With HSE06 hybrid DFT, we obtain for chalcopyrite AgInTe2 (+0.75% uniaxial strain along [110]) a theoretical band gap of 1.0 eV. When unstrained AgInTe2 (chalcopyrite, I-42d) is measured, the band gap is 0.96 eV.
With SG4, we obtain for Cd1 Mg2 S4 Sn1 [R3m] a theoretical band gap of 0.7 eV.
Calculations on Ag1 Ca2 Ga1 [P4/mmm] with HSE06 hybrid DFT yield a theoretical band gap of 0.0 eV.
With DFT-LDA, we obtain for Pb1 Se4 Sr3 [P4/mmm] (+1% biaxial strain in the (001) plane, other dimensions held) a theoretical band gap of 1.2 eV.
With optB88-vdW, we obtain for InGaB2P3Sb [Cm] (on the lattice of InGaB2As3Sb) a theoretical band gap of 0.0 eV.
With HSE06 hybrid DFT, we obtain for Cd1 Hg1 Se2 [P4/mmm] a theoretical band gap of 0.0 eV.
With HSE12s, we obtain for BaMgB2O5 [C2] (-1% biaxial strain in the (100) plane) a theoretical band gap of 6.5 eV.
Calculations on SrMgAu2Sn2 [P-3m1] with HSE06 hybrid DFT yield a theoretical band gap of 0.0 eV.
Calculations on Se1 Sr3 Te2 [Immm] with HSE06 hybrid DFT yield a theoretical band gap of 2.5 eV.
With mBEEF, we obtain for Al2 Pd1 Pt1 Zr2 [P-6m2] a theoretical band gap of 0.0 eV.
With r2SCAN+D4, we obtain for Cd3 Mg2 S3 Te2 [R3m] (+1.6% uniaxial strain along [11-20], other dimensions held) a theoretical band gap of 0.6 eV.
Calculations on Hg3 Te4 Zn1 [Amm2] (at 2 GPa) with HSE12 yield a theoretical band gap of 0.8 eV.
Calculations on Ag1 F2 Na1 [P63/mmc] with HSE06 hybrid DFT yield a theoretical band gap of 3.5 eV.
With HSE06 hybrid DFT, we obtain for Sc3HfAl8 [P3m1] a theoretical band gap of 0.0 eV.
Calculations on SrAgF4 [I4/mcm] with HSEsol yield a theoretical band gap of 0.0 eV.
Calculations on Ca2GeSiN4 [I-4] with B3PW91 yield a theoretical band gap of 5.4 eV.
With HSE06 hybrid DFT, we obtain for Ti2Pt2GePb [R3m] a theoretical band gap of 1.1 eV.
Calculations on Co3NiRu4 [Im-3m] with HSE06 hybrid DFT yield a theoretical band gap of 0.0 eV.
With LDA+SOC, we obtain for wurtzite CdSe (+1% biaxial strain in the (10-10) plane) a theoretical band gap of 0.2 eV. As measured, unstrained CdSe (hexagonal, P63mc) has a band gap of 1.74 eV.
Calculations on Mg2AsP7 [P1] (-2% biaxial strain in the (001) plane) with r2SCAN+D3(BJ) yield a theoretical band gap of 0.5 eV.
Calculations on Cd1 K1 Na1 Se2 [I-4m2] with HSE06 hybrid DFT yield a theoretical band gap of 1.9 eV.
Calculations on Pt3 S1 Se2 Te3 [P3m1] (+3% uniaxial strain along [1-100]) with rVV10 yield a theoretical band gap of 0.0 eV.
With r2SCAN meta-GGA, we obtain for C2 Nb3 P2 Ti1 [P3m1] a theoretical band gap of 0.0 eV.
With vdW-DF, we obtain for Ba2 Si1 Sn1 Zn2 [P-6m2] a theoretical band gap of 0.0 eV.